{"formula": "cubic Li(111)/tetragonal Nb3B2(110) stack, lattice match 2", "xc": "r²SCAN+rVV10", "work of separation [J/m2]": 2.84, "shortest interfacial contact distance [Å]": 2.26, "ΔΦ (Li relative to Nb3B2) [eV]": -1.90}
{"formula": "orthorhombic Pd3Te2(110) contact on orthorhombic AgCd2GaS4(010)", "xc": "r²SCAN+rVV10 with HSE06 band edges", "remark": "this method failed a lab check: a barrier's change between two metals on one substrate", "ΦBn [eV]": 1.23, "ΦBp [eV]": 1.00}
{"formula": "cubic Fe3Al(110)/cubic Au(110) stack", "xc": "r²SCAN+rVV10", "work of separation [J/m2]": 3.35, "shortest interfacial contact distance [Å]": 2.62, "ΔΦ (Fe3Al relative to Au) [eV]": -0.245}
{"formula": "cubic CoAl(110) contact on tetragonal SmSF(001)", "xc": "r²SCAN+rVV10 with HSE06 band edges", "remark": "this method failed a lab check: a barrier's change between two metals on one substrate; 4f levels left out", "ΦBn [eV]": 0.0293, "ΦBp [eV]": 2.01}
{"formula": "CdIn2GeN4", "sg": "No. 121", "xc": "QSGW", "computed E_gap [eV]": 1.79}
{"formula": "monolayer GaS stacked on monolayer WS2", "xc": "r²SCAN+rVV10 with HSE06 band edges", "remark": "this method failed a lab check: barrier for holes", "valence band offset (WS2 relative to GaS) [eV]": 0.964}
{"formula": "R-3m Sb2Te3(0001) on P-3m1 ZrS2(0001)", "xc": "r²SCAN+rVV10 with HSE06 band edges", "valence band offset (Sb2Te3 relative to ZrS2) [eV]": 1.45, "conduction band offset (Sb2Te3 relative to ZrS2) [eV]": -0.00761}
{"formula": "film of monoclinic TiS3(001) on orthorhombic InI(010)", "xc": "r²SCAN+rVV10 with HSE06 band edges", "valence band offset (TiS3 relative to InI) [eV]": -0.909, "conduction band offset (TiS3 relative to InI) [eV]": -1.24}
{"formula": "cubic Li2Se(111)/hexagonal MoTe2(0001) stack", "xc": "r²SCAN+rVV10", "work of separation [J/m2]": 0.288, "shortest interfacial contact distance [Å]": 3.17, "interface dipole [eV]": -0.252}
{"formula": "cubic Au(111)/monoclinic Ga4GeO8(20-1) stack", "xc": "r²SCAN+rVV10", "shortest interfacial contact distance [Å]": 2.37, "interface dipole [eV]": -0.625}
{"formula": "interface of BiSc0.5Al0.5O3 with LaSc0.25Al0.75O3, strained to SrTiO3 (001)", "xc": "a dielectric-dependent hybrid+SOC", "valence band offset (BiSc0.5Al0.5O3 relative to LaSc0.25Al0.75O3) [eV]": 1.08, "computed bandgap of BiSc0.5Al0.5O3 [eV]": 3.16, "computed bandgap of LaSc0.25Al0.75O3 [eV]": 6.11}
{"formula": "tetragonal TiAlN2(001) [rock salt (100)]/cubic ZnCr2O4(100) stack", "xc": "r²SCAN+rVV10", "shortest interfacial contact distance [Å]": 1.74, "interface dipole [eV]": -3.53}
{"formula": "monoclinic TiS3(001)/tetragonal AgLaOS(102) stack", "xc": "r²SCAN+rVV10", "work of separation [J/m2]": 0.506, "shortest interfacial contact distance [Å]": 2.61, "interface dipole [eV]": 0.323}
{"formula": "tetragonal FeF2(101)/trigonal BaSb2O6(11-20) stack", "xc": "r²SCAN+rVV10", "work of separation [J/m2]": 1.05, "shortest interfacial contact distance [Å]": 1.95, "interface dipole [eV]": 0.625}
{"formula": "orthorhombic YGe3(001)/rhombohedral RbHoSe2(0001) stack", "xc": "r²SCAN+rVV10", "remark": "this method failed a lab check: work of separation", "work of separation [J/m2]": 0.301}
{"formula": "tetragonal Pt2Si(100)/orthorhombic Cu3Sn(001) stack", "xc": "r²SCAN+rVV10", "work of separation [J/m2]": 2.42, "shortest interfacial contact distance [Å]": 2.45, "ΔΦ (Pt2Si relative to Cu3Sn) [eV]": 0.709}